First-principles data

a (001) superlattice of rock-salt MgO and ZnO, 2 and 2 cation planes in turn, stress-free by r²SCAN+rVV10 (remark: not checked against measurements) → formation energy from 0.5 MgO (rock salt) + 0.5 ZnO (wurtzite) 75.1 meV per formula unit